Calculated properties

monoclinic Be₂Sn₂PAs₃ in #5, ε_biax = +3% in the (001) plane / r²SCAN (remark: without LO-TO splitting) / ω_max(Γ) 492 cm⁻¹
rhombohedral Mg₂TiNbO₆ in #146 / GGA-PBEsol (remark: without LO-TO splitting) / ω_max(Γ) 650 cm⁻¹
orthorhombic CsTlSiCl₅Br in #44, fixed CsTlGeCl₅Br cell / HSE / theoretical band gap 4.24 eV
cubic Mo₃In in #223 / DFT-LDA / volume 15.9 Å³/atom
rhombohedral Sn₅SeTe₄ in #166 / GGA-PBEsol / bulk modulus K 49 GPa
Ba2Mg2Se3S in Pmm2 / HSE / D_calc 4.415 g/cm³ / mean distance to the closest neighbouring atom 2.752 Å / cell length a 4.338 Å / b 5.212 Å / c lattice constant 9.851 Å / mean shortest distance from S to any other atom 2.590 Å
In2Al2NP3 in Pmm2, -1.5% uniaxial strain along [010] / HSE / cell length a 3.879 Å / b 7.547 Å / c lattice constant 5.395 Å / D_calc 4.106 g/cm³ / mean distance to the closest neighbouring atom 2.202 Å / shortest P nearest-neighbour distance 2.358 Å
Zr2CdN in Cmcm / r²SCAN / theoretical band gap 0.00 eV